Simulation summary

With r2SCAN, we obtain for LuAu2ScO4 (space group P2/m) a density ρ of 9.58 g/cm³, a formation energy ΔEcp relative to the most competing phases of 47 meV per atom and an atomisation energy per atom of 5.73 eV atom⁻¹.

Calculations on ReGa2Al (space group P42/mnm) with r2SCAN yield a density ρ of 7.97 g/cm³, a formation energy ΔEcp relative to the most competing phases of 151 meV per atom, an atomisation energy per atom of 4.28 eV atom⁻¹ and a DOS at EF of 0.56 per eV per atom.

Calculations on RbKWO4 (space group Cm) with r2SCAN yield a density ρ of 4.56 g/cm³, a formation energy ΔEcp relative to the most competing phases of 3 meV per atom and an atomisation energy per atom of 5.36 eV atom⁻¹.

Calculations on NaLiCu2O4 (space group P-1) with PBEsol yield a density ρ of 4.38 g/cm³.

With r2SCAN+rVV10, we obtain for NbI2Cl3 (space group C2221) a density ρ of 4.13 g/cm³, a formation energy ΔEcp relative to the most competing phases of 31 meV per atom and an atomisation energy per atom of 3.40 eV atom⁻¹.

With r2SCAN, we obtain for CsNbN2 (space group Fd-3m) a density ρ of 4.79 g/cm³, a formation energy ΔEcp relative to the most competing phases of 9 meV per atom and an atomisation energy per atom of 5.17 eV atom⁻¹.

With r2SCAN, we obtain for TiRh2 (space group Pnma) a density ρ of 9.86 g/cm³, a formation energy ΔEcp relative to the most competing phases of -3 meV per atom, an atomisation energy per atom of 5.97 eV atom⁻¹ and a DOS at EF of 0.46 per eV per atom.

Calculations on GaSCl (space group Pnma) with r2SCAN+rVV10 yield a density ρ of 2.96 g/cm³, a formation energy ΔEcp relative to the most competing phases of 41 meV per atom and an atomisation energy per atom of 3.52 eV atom⁻¹.

With r2SCAN+rVV10, we obtain for tellurite (TeO2) a density ρ of 5.80 g/cm³, a formation energy ΔEcp relative to the most competing phases of 7 meV per atom and an atomisation energy per atom of 3.85 eV atom⁻¹. Experimentally, it has a density of 5.91 g/cm³ (orthorhombic, 273 K). Experimentally, TeO2 (P41212) has a cohesive energy of 3.495 eV per atom.

With r2SCAN+rVV10, we obtain for Na2Sr2N (space group P-3m1) a density ρ of 2.36 g/cm³, a formation energy ΔEcp relative to the most competing phases of 11 meV per atom, an atomisation energy per atom of 2.61 eV atom⁻¹ and a DOS at EF of 0.37 per eV per atom.

With r2SCAN, we obtain for HfTaZn4 (space group P-6m2) a density ρ of 11.21 g/cm³, a formation energy ΔEcp relative to the most competing phases of 26 meV per atom, an atomisation energy per atom of 3.57 eV atom⁻¹ and a DOS at EF of 0.47 per eV per atom.

Calculations on SrZn4Al (space group Cmmm) with r2SCAN yield a density ρ of 5.62 g/cm³, a formation energy ΔEcp relative to the most competing phases of 28 meV per atom, an atomisation energy per atom of 2.13 eV atom⁻¹ and a DOS at EF of 0.26 per eV per atom.

Calculations on Nd2SbTe3 (space group P21/m) with r2SCAN+rVV10 yield a density ρ of 7.28 g/cm³, a formation energy ΔEcp relative to the most competing phases of -1 meV per atom and a DOS at EF of 0.14 per eV per atom.

Calculations on AgAu (space group P4/nmm) with r2SCAN yield a density ρ of 14.56 g/cm³, a formation energy ΔEcp relative to the most competing phases of 37 meV per atom, an atomisation energy per atom of 3.19 eV atom⁻¹ and a DOS at EF of 0.27 per eV per atom.

With r2SCAN, we obtain for Mg6Al2Si (space group P-62m) a density ρ of 2.10 g/cm³, an atomisation energy per atom of 2.46 eV atom⁻¹ and a DOS at EF of 0.279 per eV per atom.

With PBEsol, we obtain for SrMg2Zn2 (space group I4/mmm) a density ρ of 3.79 g/cm³ and a DOS at EF of 0.57 per eV per atom.

Calculations on Si7PH7 (space group Pm) with r2SCAN+rVV10 yield a density ρ of 1.58 g/cm³, a formation energy ΔEcp relative to the most competing phases of 55 meV per atom and an atomisation energy per atom of 3.55 eV atom⁻¹.

With r2SCAN, we obtain for Zr2InH2 (space group I4/mmm) a density ρ of 7.00 g/cm³, a formation energy ΔEcp relative to the most competing phases of 35 meV per atom, an atomisation energy per atom of 4.20 eV atom⁻¹ and a DOS at EF of 0.53 per eV per atom.

Calculations on CsPb2Cl4F (space group I4/mcm) with r2SCAN+rVV10 yield a density ρ of 5.26 g/cm³, a formation energy ΔEcp relative to the most competing phases of 89 meV per atom and an atomisation energy per atom of 3.48 eV atom⁻¹.

Calculations on LaRh2Ga2 (space group P4/nmm) with r2SCAN yield a density ρ of 8.54 g/cm³, a formation energy ΔEcp relative to the most competing phases of 12 meV per atom, an atomisation energy per atom of 4.99 eV atom⁻¹ and a DOS at EF of 0.46 per eV per atom.

With r2SCAN+rVV10, we obtain for Rb2MgCl4 (space group I4/mmm) a density ρ of 2.84 g/cm³, a formation energy ΔEcp relative to the most competing phases of -3 meV per atom and an atomisation energy per atom of 3.56 eV atom⁻¹.

Calculations on Li3N (space group Fm-3m) with r2SCAN yield a density ρ of 1.89 g/cm³, a formation energy ΔEcp relative to the most competing phases of 146 meV per atom and an atomisation energy per atom of 2.68 eV atom⁻¹. Measurements on Li3N (P6/mmm) find a density of 1.28 g/cm³.

Calculations on La2YGa2 (space group P4/mbm) with r2SCAN yield a density ρ of 5.86 g/cm³, an atomisation energy per atom of 4.11 eV atom⁻¹ and a DOS at EF of 1.015 per eV per atom.

Calculations on Y2S3 (space group I-42d) (no spin) with r2SCAN+rVV10 yield a density ρ of 4.25 g/cm³ and an atomisation energy per atom of 5.98 eV atom⁻¹. Experimentally, Y2S3 (P21/m) has a cohesive energy of 5.91 eV per atom (heats of formation). Experimentally, Y2S3 (δ, P21/m) has a density of 3.87 g/cm³.

With r2SCAN, we obtain for Hf2V3Os (space group R-3m) a density ρ of 12.00 g/cm³, a formation energy ΔEcp relative to the most competing phases of -68 meV per atom, an atomisation energy per atom of 6.20 eV atom⁻¹ and a DOS at EF of 0.76 per eV per atom.

With PBEsol, we obtain for TiVSi4 (space group F222) a density ρ of 4.47 g/cm³ and a DOS at EF of 0.32 per eV per atom.

Calculations on Li4PCl (space group I41/amd) with r2SCAN yield a density ρ of 1.52 g/cm³ and an atomisation energy per atom of 2.99 eV atom⁻¹.

Calculations on RbAgSe (space group Pnma) with r2SCAN+rVV10 yield a density ρ of 4.05 g/cm³, a formation energy ΔEcp relative to the most competing phases of 57 meV per atom and an atomisation energy per atom of 2.98 eV atom⁻¹.

Calculations on Mg3ZrHg5 (space group P4/mmm) with r2SCAN+rVV10 yield a density ρ of 10.50 g/cm³, a formation energy ΔEcp relative to the most competing phases of 28 meV per atom, an atomisation energy per atom of 1.89 eV atom⁻¹ and a DOS at EF of 0.44 per eV per atom.

Calculations on CuAu2Sn3Sb3 (space group R3m) with r2SCAN yield a density ρ of 8.94 g/cm³, a formation energy ΔEcp relative to the most competing phases of 41 meV per atom, an atomisation energy per atom of 3.17 eV atom⁻¹ and a DOS at EF of 0.36 per eV per atom.

With r2SCAN, we obtain for ZnHfN2 (space group P3m1) a density ρ of 9.37 g/cm³, a formation energy ΔEcp relative to the most competing phases of -68 meV per atom and an atomisation energy per atom of 5.53 eV atom⁻¹.

Calculations on SbSeI (space group Pnma) with r2SCAN+rVV10 yield a density ρ of 5.67 g/cm³, a formation energy ΔEcp relative to the most competing phases of -42 meV per atom and an atomisation energy per atom of 2.68 eV atom⁻¹. Experimentally, SbSeI (Pnma) has a density of 5.8 g/cm³ (single crystal).